Computed values

Formula  Case  Method  Remark  Diffusion barrier of interstitial B along [-101] [eV]  Diffusion barrier of interstitial B along [1-21] [eV]
B migration along the N-terminated Ir(111)/TiN(111) coincidence interface  16:13 coincidence cell, rotation angle 13.9°, TiN strained by 0.8% and 0.8%  RPBE  the same calculation in r2SCAN missed its lab check; an idealized interface  1.14  1.14